Computed values

Sn2S3Se [Cm] / MACE-MPA-0 (machine-learned potential) (remark: doubtful: it includes the strain energy of another functional's geometry) / energy measured from that of the Cm ordering with an unlike-pair fraction of 33% 1.176 meV per atom
Sn4S5Se3 [Cm], Cm order with 54% unlike pairs / DFT-LDA (remark: doubtful: it includes the strain energy of another functional's geometry) / energy measured from that of the Cm ordering with an unlike-pair fraction of 33% -3.706 meV per atom
Ga3AlN4 [Cm], Cm order with 29% unlike pairs / PET-MAD-S 1.6 (machine-learned potential) / energy measured from that of the Cm ordering with an unlike-pair fraction of 33% -0.498 meV per atom
Cd3HgZnSe5 [Cm], Cm order with 67% unlike pairs / r²SCAN / energy measured from that of the Cm ordering with an unlike-pair fraction of 33% 0.739 meV per atom